Computed values

| compound | symmetry | theory | lowest zone-center optical phonon frequency (negative if imaginary) [cm⁻¹] |
|---|---|---|---|
| CuFeP2O7 | C2 | MACE-MPA-0 (machine-learned potential) | 69.96 |